Calculated properties

Formula	Space group	Functional	Result
Ba₂Ca₂Mg₁₅	R3̄m, #166	r2SCAN	quadrupole coupling size (Ca) 4.31 MHz; highest NQR line (Ca) 0.924 MHz
Sc4GeTe2S	P2/m	r2SCAN	quadrupole coupling size (S) 1.35 MHz; highest NQR line (S) 0.701 MHz
SrCaSn₃	Cmcm, #63	r2SCAN	quadrupole coupling size (Ca) 0.548 MHz; highest NQR line (Ca) 0.113 MHz
La3GeS2	P-3m1	r2SCAN+rVV10	quadrupole coupling size (S) 1.50 MHz; highest NQR line (S) 0.748 MHz
Zn2InSbO6	C2/c	r2SCAN	quadrupole coupling size (In) 342 MHz; highest NQR line (In) 57.0 MHz; field gradient Vzz (Sb) -9.65 ×10²¹ V/m²; field gradient's asymmetry (Sb) 0.03; quadrupole coupling size (Sb) 127 MHz; highest NQR line (Sb) 38.0 MHz
Sr2TaNb4O9	P4/mmm	r2SCAN	quadrupole coupling size (Ta) 2947 MHz; highest NQR line (Ta) 632 MHz
VCuSi2	P4/nmm	r2SCAN	quadrupole coupling size (Cu) 9.93 MHz; highest NQR line (Cu) 4.97 MHz
CaRu2Ga2C	P4/mmm	r2SCAN	quadrupole coupling size (Ru) 63.7 MHz; highest NQR line (Ru) 18.9 MHz; field gradient Vzz (Ga) -4.00 ×10²¹ V/m²; field gradient's asymmetry (Ga) 0.00; quadrupole coupling size (Ga) 16.5 MHz; highest NQR line (Ga) 8.27 MHz